When BFSe (P3m1) is calculated with r2SCAN+rVV10 shifted to the HSE06 gap, the energy at which direct absorption first reaches 1 per micrometre is 5.08 eV, the calculated absorption onset relative to the band gap is 1.03 eV, the energy at which direct absorption first reaches 10 per micrometre is 5.15 eV, the direct optical absorption coefficient α at λ = 589 nm is 0.00 per μm and the η$_{max}$ of an ideal 0.5 μm thick solar cell (direct transitions only) is 0.0 %.

We ran r2SCAN+U shifted to the HSE06 gap on KCr(CO3)2 (R-3) and found that its energy at which direct absorption first reaches 1 per micrometre is 4.82 eV, its calculated absorption onset relative to the band gap is 0.09 eV, its energy at which direct absorption first reaches 10 per micrometre is 4.89 eV, its direct optical absorption coefficient α at λ = 589 nm is 0.00 per μm and its η$_{max}$ of an ideal 0.5 μm thick solar cell (direct transitions only) is 0.0 %.

When FI$_2$La (P6$_3$/mmc) is calculated with r2SCAN+rVV10 shifted to the HSE06 gap, the energy at which direct absorption first reaches 1 per micrometre is 3.74 eV, the calculated absorption onset relative to the band gap is 0.04 eV, the energy at which direct absorption first reaches 10 per micrometre is 4.25 eV, the direct optical absorption coefficient α at λ = 589 nm is 0.00 per μm and the η$_{max}$ of an ideal 0.5 μm thick solar cell (direct transitions only) is 0.4 %.

When Br$_6$K$_2$SnZn (R3) is calculated with r2SCAN+rVV10 shifted to the HSE06 gap, the energy at which direct absorption first reaches 1 per micrometre is 3.51 eV, the calculated absorption onset relative to the band gap is 0.05 eV, the energy at which direct absorption first reaches 10 per micrometre is 3.69 eV, the direct optical absorption coefficient α at λ = 589 nm is 0.00 per μm and the η$_{max}$ of an ideal 0.5 μm thick solar cell (direct transitions only) is 1.2 %.